{"formula": "rutile TiO2", "sg": "P42/mnm", "case": "Ru(Ti), charge +3, spin 1/2, about Cs symmetry, nucleus: Ti with 6 O at 1.84 to 2.11 Å, 3.09 Å from the atom with the most spin, mean of 2 alike", "xc": "HSE06 hybrid DFT", "remark": "not checked against measurements", "quadrupole coupling constant eQV_zz/h for titanium-47 [MHz]": 15.5, "η": 0.16}